LiPb(112̄0) [R3̄m]/CoSi₂(110) [Fm3̄m] by r²SCAN+rVV10 → work of separation 1.67 J/m², shortest distance across 2.54 Å, contact potential -1.21 eV
In(110) [I4/mmm]/ZrB₂(101̄1) [P6/mmm] by r²SCAN+rVV10 → work of separation 1.85 J/m², shortest distance across 2.31 Å, contact potential -0.0973 eV
Sn(101) [I4₁/amd]/YSF(0001) [P6₃/mmc] by r²SCAN+rVV10 (remark: this method failed a lab check: work of separation) → work of separation 0.290 J/m²
R-3c InBO3(10-14) on I41/a ZrGeO4(001) by r²SCAN+rVV10 → work of separation 0.923 J/m², shortest distance across 1.98 Å, interface dipole 0.211 eV
TiPtGe(100) [F4̄3m]/SrS(100) [Fm3̄m] by r²SCAN+rVV10 → work of separation 1.44 J/m², shortest distance across 2.72 Å, interface dipole 2.49 eV
Pnma SnS(100) on Cmcm Sr2Ta2O7(010) by r²SCAN+rVV10 → work of separation 0.412 J/m², shortest distance across 2.57 Å, interface dipole -0.0141 eV
WN(101̄0) [P6̄m2]/NiSb(101̄1) [P6₃/mmc] by r²SCAN+rVV10 → work of separation 1.71 J/m², shortest distance across 1.97 Å, contact potential 0.587 eV
R-3m Ba2NF(10-14) on P-4m2 InGaAs2(100) [zincblende (110)] by r²SCAN+rVV10 → work of separation 0.833 J/m², shortest distance across 2.17 Å, interface dipole -2.57 eV
F-43m AlAs(110) on P42/ncm AuI(001) by r²SCAN+rVV10 → work of separation 0.187 J/m², shortest distance across 3.57 Å, interface dipole 0.0784 eV
PbClF(001) [P4/nmm]/Te(101̄0) [P3₁21] by r²SCAN+rVV10 → work of separation 0.220 J/m², shortest distance across 3.38 Å, interface dipole 0.120 eV
Sn(100)/Sr-ended orthorhombic perovskite-structured SrHfO₃(010) by r²SCAN+rVV10 (remark: this method failed a lab check: a work of adhesion's change between two substrates) → work of separation 0.610 J/m², work of adhesion (at most twice the metal's surface energy) 0.612 J/m², contact angle 88.3 degrees
AgAlTe₂(101) [I4̄2d]/CsHgF₃(110) [Pm3̄m] by r²SCAN+rVV10 → work of separation 1.53 J/m², shortest distance across 1.71 Å, interface dipole 0.219 eV